cubic PbSe (100) grown on monoclinic B4C (010) by r²SCAN+rVV10 with HSE06 band edges (remark: this method missed its lab check) -> conduction offset (film less substrate) -2.14 eV